Q: What does PBEsol on HSE06 geometries give for the La-Lu pair (La_{Hf}–Lu_{Hf}) in monoclinic hafnia (charge -1, spin 1/2, about C1 symmetry, nucleus: Hf with 7 O at 2.04 to 2.22 Å, 3.03 Å from the atom with the most spin) (remark: this charge is never the stable one; the isotropic part lacks core polarization)?
A: The A_iso(¹⁷⁷Hf) is -6.21 MHz and the dipolar ¹⁷⁷Hf hyperfine coupling constant T (A∥ = a_iso + 2T) is -0.28 MHz.